DFT results

| Crystal | Space group | Case | Theory | Remark | Result |
|---|---|---|---|---|---|
| amorphous In₂O₃ (a-In₂O₃) | - | In atom (neighbours O at 2.08, 2.10, 2.16 and 2.20 Å; H at 1.88 Å; nearest metal In at 3.23 Å; 1.88 Å from the defect) at an O vacancy holding one H (charge +1; as H on metal; the missing O was bonded to 3 In; nearest metals In at 2.1 Å, In at 2.2 Å, In at 2.3 Å, In at 3.1 Å and In at 3.2 Å) | LAK ΔSCF on r2SCAN geometries | not checked against measurements; a learned potential made the glass; without the cell's charged background, about 0.2 eV higher per unit of positive charge | In 3d core-level shift (CLS) from the mean In binding energy in the pristine film 0.03 eV |
| gas-phase formation of SiH₄ and BH₂F from SiH₃F and BH₃ via ligand exchange | - | - | r2SCAN-D4//ωB97X-D3(BJ) | not checked against measurements | 298 K activation enthalpy for the singlet channel measured from the separated-reactant asymptote 33.7 kJ/mol |
| silicon | - | Se–Cl defect pair (Se_Si–Clᵢ), charge 0, spin 1/2, about Cs symmetry, nucleus: Si with 4 Si at 2.36 to 2.37 Å, 5.84 Å from the atom with the most spin, mean of 2 alike | r2SCAN on HSE06 geometries | probably depends on the cell's size; sensitive to the k-mesh | Voronoi spin population of the atom 0.005 electrons |
| *CH₂CH → *CH₂C + *H over Ir(100) | - | - | r2SCAN+rVV10//rev-vdW-DF2 | not checked against measurements | Δ_rE for separately adsorbed species -0.28 eV |
| alpha-alumina | R3̄c | substitutional Ag impurity at the Al site (Ag_Al), charge -1, spin 1/2, about C1 symmetry, nucleus: O with 3 Al at 1.83 to 1.97 Å and 1 Ag at 2.17 Å, 2.17 Å from the atom with the most spin | hybrid DFT (HSE06) | - | atomic p spin population ρ_p (PAW sphere) 0.117 electrons |
| single N atom inserted into amorphous TaC | - | single model, ground-state site, Ta neighbours (2.08, 2.15, 2.16, 2.26, 2.39 Å), ZPE not included | PBEsol on rescaled r2SCAN geometries | not checked against measurements; a cell of the glass isn't fully settled; a learned potential made the glass | solution energy per atom at the energetically most favourable site, relative to N₂(g) -1.66 eV |
| GaAlSb₂ | P4̄m2 | substitutional vanadium impurity at the Al site, ordered alloy | r2SCAN+rVV10 | - | number of unpaired electrons in the 0 charge state 2; number of unpaired electrons in the -1 charge state 3; on-site magnetic moment of V in the 0 charge state, integrated over the PAW sphere 2.13 μB; on-site magnetic moment of V in the -1 charge state, integrated over the PAW sphere 2.45 μB |
| baddeleyite-type hafnium oxide | - | Nb–F defect pair (Nb_Hf–Fᵢ), charge +1, spin 1/2, about C1 symmetry, nucleus: O with 1 F at 2.09 Å, 3 Hf at 2.18 to 2.23 Å and 1 O at 2.23 Å, with the most spin | r2SCAN on HSE06 geometries | - | ¹⁷O NQCC -10.5 MHz; Voronoi spin population of the atom 0.674 electrons |